rhombohedral Sb2Se3, Cu_i (q = 0), 35-atom supercell, Sb-rich conditions
functional: PBE+D3(BJ)
remark: doubtful
defect formation energy: 1.0 eV

demicheleite-(Cl) (BiSCl) (Pnma), neutral Cl vacancy, 24-atom cell, from the pure elements
functional: PBE+D3(BJ)
defect formation energy: 2.8 eV

tetragonal In7AlN8 (P-42m), v_N (q = 0) (next to 1 Al), relative to the pure elements, supercell of 32 atoms
functional: PBEsol+D3(BJ)
remark: doubtful: it includes the strain energy of another functional's geometry
defect formation energy: 2.4 eV

orthorhombic ZrO2 (Pbcn), Zr_i (q = 0), 24-atom supercell, Zr-rich conditions
functional: PBE
defect formation energy: 3.6 eV

half-Heusler TiPtGe (F-43m), neutral Ti interstitial, 48-atom cell, from the pure elements
functional: MACE-MPA-0 (machine-learned potential)
defect formation energy: 0.4 eV

hexagonal SrGaAl (P-6m2), Al_i (q = 0), relative to the pure elements, supercell of 24 atoms
functional: SevenNet-0 (machine-learned potential)
defect formation energy: 0.5 eV

orthorhombic HfTa2C3 (Immm), v_C (q = 0) (site 1 of 2), relative to the pure elements, supercell of 30 atoms
functional: LDA
defect formation energy: 0.9 eV

stannite-type Cu2ZnSnSe4, v_Cu (q = 0), relative to the pure elements, supercell of 32 atoms
functional: PBE
defect formation energy: 0.5 eV

orthorhombic CaMg14Mn (Amm2), C_i (q = 0), relative to the pure elements, supercell of 32 atoms
functional: PBEsol
defect formation energy: 0.5 eV

tetragonal CuGaI4 (I-4), Ga_Cu (q = 0), relative to the pure elements, supercell of 30 atoms
functional: PET-OMat-S+D3(BJ) (machine-learned potential)
defect formation energy: 0.3 eV

ZrTi3Te4P2, v_Ti (q = 0) (site 3 of 3) in a sheet, relative to the pure elements, supercell of 20 atoms
functional: LDA
remark: doubtful: it includes the strain energy of another functional's geometry
defect formation energy: 3.9 eV

rhombohedral Sb2Te3 (R-3m), Te_Sb (q = 0), biaxially strained by -1% in the (0001) plane, supercell of 35 atoms, antimony-rich
functional: revPBE+D3(BJ)
remark: doubtful: it includes the strain energy of another functional's geometry
defect formation energy: 1.0 eV